Computed values

Compound	Space group	System	Functional	Remark	Result
CaZn2Al2	I4/mmm	-	MS-PBEl	-	N(E) within ~0.2 eV of E_F 0.337 states/eV per atom
TaNbCu3Al3	P4mm	-	r²SCAN	-	N(E) within ~0.2 eV of E_F 0.489 states/eV per atom
Y2VCu3	R-3m	-	r²SCAN	-	N(E) within ~0.2 eV of E_F 0.704 states/eV per atom; spin polarisation near the Fermi level -19.09 %; maximum site-projected spin moment 2.673 μB
V2NAs	P63/mmc	-	MS-PBEl	-	N(E) within ~0.2 eV of E_F 0.739 states/eV per atom
Mg2YZn3	P4/mmm	-	HSE12s	doubtful	N(E) within ~0.2 eV of E_F 0.371 states/eV per atom
TiPtNiZn intermetallic	I-4m2	-	GGA-PBEsol	doubtful: the average over energy may be far from the value at the Fermi level itself, and can even change the other way	N(E) within ~0.2 eV of E_F 0.645 states/eV per atom
CsNaHgF6	P3m1	-	mTASK	doubtful: the average over energy may be far from the value at the Fermi level itself, and can even change the other way	N(E) within ~0.2 eV of E_F 0.986 states/eV per atom
Sc2AgZn intermetallic	Cmcm	-	AM05	-	N(E) within ~0.2 eV of E_F 0.847 states/eV per atom
manganese aluminum silicide Mn4Al3Si	P4/mmm	under biaxial strain of +2.25% in the (001) plane	SCAN+rVV10	-	N(E) within ~0.2 eV of E_F 0.690 states/eV per atom; spin polarisation near the Fermi level -40.32 %; maximum site-projected spin moment 2.972 μB
AgNi2Ga intermetallic	P4/mmm	-	optB88-vdW	-	N(E) within ~0.2 eV of E_F 0.314 states/eV per atom
TaPd2Ni	P4/mmm	-2.4% biaxial strain in the (001) plane	r²SCAN+SOC	-	N(E) within ~0.2 eV of E_F 1.209 states/eV per atom; maximum site-projected spin moment 0.275 μB; magnitude of the largest atomic orbital magnetic moment 0.077 μB
lanthanum copper phosphide LaCuP2	I-4m2	-	GGA-PBEsol	-	N(E) within ~0.2 eV of E_F 0.219 states/eV per atom; average electron speed at the Fermi level 5.043 10⁵ m/s; isotropic shear modulus μ (Hill approximation) 68.31 GPa; isotropic Young's modulus in the Voigt–Reuss–Hill (VRH) scheme 167.4 GPa; C11 184.0 GPa; C12 82.53 GPa
Mn2FeGa	F-43m	-1% biaxial strain in the (001) plane	r²SCAN	-	N(E) within ~0.2 eV of E_F 0.651 states/eV per atom; average electron speed at the Fermi level 2.290 10⁵ m/s; spin polarisation near the Fermi level 35.87 %; maximum site-projected spin moment 3.309 μB; energy relative to the unstrained structure 0.443 meV atom⁻¹; ⟨σ_∥⟩ (tension positive) -0.623 GPa
HfPd3Zn2 intermetallic	P4/mmm	-	HSE	-	N(E) within ~0.2 eV of E_F 0.306 states/eV per atom
Ge2Si2C	R3m	+2.4% (0001) biaxial strain, out-of-plane dimension fixed	r²SCAN	-	N(E) within ~0.2 eV of E_F 0.095 states/eV per atom; energy relative to the unstrained structure 13.61 meV atom⁻¹; ⟨σ_∥⟩ (tension positive) 4.994 GPa
W2MoPd intermetallic	P4/mmm	-	MS2	-	N(E) within ~0.2 eV of E_F 0.872 states/eV per atom; average electron speed at the Fermi level 3.855 10⁵ m/s
VWSi2C4	P3m1	-	BLYP	-	N(E) within ~0.2 eV of E_F 0.406 states/eV per atom
PtNiCu2Al4 intermetallic	Pmmm	-	MS2	-	N(E) within ~0.2 eV of E_F 0.229 states/eV per atom
TaHfCN	R3m	-	optB88-vdW	-	N(E) within ~0.2 eV of E_F 0.297 states/eV per atom; average electron speed at the Fermi level 7.647 10⁵ m/s
CdLaCuGa2 intermetallic	I-4m2	-	HSE	-	N(E) within ~0.2 eV of E_F 0.330 states/eV per atom
IrPdCuGa intermetallic	F-43m	under biaxial strain of -1% in the (001) plane	HSE	-	N(E) within ~0.2 eV of E_F 0.245 states/eV per atom; average electron speed at the Fermi level 7.757 10⁵ m/s; energy relative to the unstrained structure 1.741 meV atom⁻¹; ⟨σ_∥⟩ (tension positive) -2.104 GPa
ordered InP0.5Sb0.5	R3m	at a pressure of 3 GPa	r²SCAN+SOC	-	N(E) within ~0.2 eV of E_F 0.019 states/eV per atom
Sc4B2SbTe	P-6m2	on the lattice of Sc4C2SbTe	r²SCAN	-	N(E) within ~0.2 eV of E_F 0.704 states/eV per atom
full-Heusler FeCo2Ga	-	under biaxial strain of +2.4% in the (001) plane	LDA	-	N(E) within ~0.2 eV of E_F 0.368 states/eV per atom; average electron speed at the Fermi level 4.940 10⁵ m/s; spin polarisation near the Fermi level 20.08 %; maximum site-projected spin moment 2.890 μB